a-InGaZnO4 at a low density of 5.53 g/cm³, In atom (neighbours O at 2.04, 2.06, 2.13, 2.20 and 2.23 Å; nearest metal Ga at 2.86 Å; 3.81 Å from the defect) at an O vacancy (charge +1; the missing O was bonded to 2 In and 2 Ga; nearest metals Ga at 1.9 Å, In at 2.1 Å, Ga at 2.5 Å, In at 2.6 Å and Ga at 3.4 Å) | r²SCAN (remark: a learned potential made the glass; this form is never the stable one in HSE06) | s-like net spin within the atom's PAW radius 0.002 electrons | atomic p spin population (PAW sphere) 0.000 electrons | d-projected spin population within the atomic PAW sphere 0.000 electrons